Computed values

HSE06 predicts that VNS4 in P-1 has a calculated Eg^dir of 2.58 eV.
r2SCAN+rVV10 predicts that Tl2PtS2 in Pbam has a calculated derivative of the energy gap with respect to ln V of 0.07 eV, a dE_g/dP of -1.4 meV per GPa and a calculated direct-gap volume deformation potential aV of -3.48 eV.
r2SCAN predicts that LaIrPbH2 in P63/mmc has an enthalpy of formation of -0.59 eV/atom.
r2SCAN predicts that AgCu(SeO3)2 in P2_1/c has a D_calc of 5.59 g/cm³, an energy relative to competing phases of 30 meV atom⁻¹ and a cohesive energy Ec of 3.55 eV/atom.
r2SCAN+U gives MnAlF5 in Cmcm a maximum on-site magnetic moment of 4.19 μ_B, a magnetization of 0.00 T and a magnetic energy difference ΔE = E_other − EFM (lowest-energy other order) of -2 meV per magnetic atom. Experiment gives MnAlF5 (phase not stated) an ordered moment of 4.05 μB (for Mn, 1.2 K).
r2SCAN predicts that LiLa3Se5 in P6_3/mcm has a calculated band gap of 1.10 eV.
r2SCAN gives HfMnPt2 in Fm-3m a net magnetization of 1.17 Bohr magnetons per atom.
r2SCAN+U predicts that Li2CoW2O8 in P-1 has an enthalpy of formation of -2.19 eV/atom.
r2SCAN gives LuMn5Bi6 in R3m a maximum on-site magnetic moment of 4.21 μ_B, a magnetization of 0.76 T, a Fermi-level spin polarization magnitude of 53 % and a magnetic energy difference ΔE = E_other − EFM (lowest-energy other order) of 77 meV per magnetic atom.
r2SCAN+rVV10 gives ordered Cs0.5K0.5AgCl2 in I-4 a V/N of 28.7 Å³/atom.
r2SCAN+rVV10 predicts that Rb2NaCuCl6 in I4/mmm (spin-unpolarized) has an enthalpy of formation of -1.59 eV/atom.
r2SCAN+rVV10 predicts that Na2Si5B50O18 in P1 has an enthalpy of formation of -1.17 eV/atom.